DFT results

| Crystal | System | Method | Remark | Result |
|---|---|---|---|---|
| reaction Ru(cymene)(chd)* → Ru(cyclo[CH2CHCHCHCHCH])(cymene)* + H* on Ru(10-15) precovered with 0.6 cymene per nm² | 1.69 nm² cell, chd: 1,3-cyclohexadiene, cymene: p-cymene | optB88-vdW//rev-vdW-DF2 | the same calculation in rev-vdW-DF2 missed its lab check on clean surfaces' barriers; the barrier may be far too high, as the path may not begin at the reactant's lowest pose; the layer rearranges into a higher form than its reference, and a lower one may exist; the search may have missed a lower arrangement of the layer | TS energy vs. gas-phase reactant -4.38 eV; difference in gas-referenced transition-state energy between the covered and clean surfaces (covered − clean) 0.97 eV |
| Ir(CH2CHCH2)(CO)3* → Ir(CH2CCH2)(CO)3* + H* on Ir(211) precovered with 2.2 CH2CHCH2/nm² | supercell area of 1.82 nm² | optB88-vdW//rev-vdW-DF2 | the same calculation in rev-vdW-DF2 missed its lab check on clean surfaces' barriers | TS energy vs. gas-phase reactant -2.97 eV; difference in gas-referenced transition-state energy between the covered and clean surfaces (covered − clean) 0.81 eV |
| bond-breaking step BH3* → BH2* + H* on iodine-precovered molybdenum (321), 6.3 I nm⁻² | supercell area of 1.11 nm² | rev-vdW-DF2 | this method missed its lab check on clean surfaces' barriers; any barrier to entering the layer is left out | TS energy vs. gas-phase reactant -2.06 eV |